DFT (r2SCAN) predicts that AuCuSn2 (space group P-3m1, #164) (remark: doubtful: it includes the strain energy of another functional's geometry) has a formation energy referenced to the P63/mmc phases of SnCu and SnAu of -18.67 meV atom⁻¹.